{"compound": "monoclinic copper germanium sulfide", "space_group": "Cc, No. 9", "method": "BLYP", "formation energy per atom [eV per atom]": -0.35, "expt.": "formation enthalpy -213.7 kJ/mol (298 K, EMF)"}